With HSEsol, we obtain for a (10-11) slab of rhombohedral PtAg (No. 166) (7.2 Å slab) a work function of 4.97 eV.
With HSE06 hybrid DFT, we obtain for rhombohedral Ti2NAs (No. 160) (remark: doubtful: it includes the strain energy of another functional's geometry) a ΔE_f of -1.37 eV per atom.